1. NbTaC₂ (C2/m), (010) surface plane, slab thickness = 6.3 Å: GGA-PBE (remark: doubtful: it includes the strain energy of another functional's geometry) surface energy σ 3.2 J/m2
2. BiTlCl₄ (Cmmm), (010) surface plane, slab thickness = 20.2 Å: GGA-PBE (remark: doubtful: it includes the strain energy of another functional's geometry) surface energy σ 0.0 J/m2